DFT results

diamond-cubic Ge (Fd-3m), Sb on Ge's site next to a vacancy of Ge, at the measured lattice, charge -2, spin 1/2, about Cs symmetry, nucleus: Ge with 4 Ge at 2.45 to 2.46 Å, 4.28 Å from the atom with the most spin, mean of 2 alike by DD-PBE0 on HSE06 geometries (remark: probably depends on the cell's size) => spin density integrated over the atom's Voronoi cell 0.017 electrons